Calculated properties

The (010) surface of TiAlNb2C4 (space group C2/m) (6.2 Å film) was studied in r²SCAN, where its mean nearest-neighbour (NN) spacing equals 2.027 Å, its z_max − z_min of the slab's atomic positions equals 4.712 Å and its shortest nearest-neighbor distance equals 1.995 Å.